DFT results

## (11-20)-oriented RuIr surface (space group P-6m2), 4.1 Å thick film
HSE06 results
WF: 4.57 eV

## IrZn2Ge (space group P63/mmc), (0001) surface, 12.3 Å film
v2-sregTM results
WF: 3.89 eV

## Nb3B2 (space group P4/mbm), (101) surface, 7.2 Å film
HISS results
WF: 3.68 eV
measured: Nb3B2 (P4/mbm): work function 3.35 eV (extrapolated to 0 K from linear high-temperature dependence)

## (100)-oriented CoPt3 surface (space group I4/mmm), 7.6 Å thick film
PBEsol results
WF: 5.47 eV

## CaCo4Sn6 (space group I-42m), (001) surface, 4.6 Å film
r2SCAN+rVV10 results
WF: 4.71 eV

## Ti3Fe2Ga (space group P4/mmm), (110) surface, 8.2 Å film
PBEsol results
WF: 4.40 eV

## TiSi (titanium monosilicide) (space group Cmmm), (100) surface plane, 5.4 Å thick film
HSEsol results
WF: 3.99 eV

## (001)-oriented WPd12 surface (space group Im-3), 3.7 Å thick film
HSEsol results
WF: 4.70 eV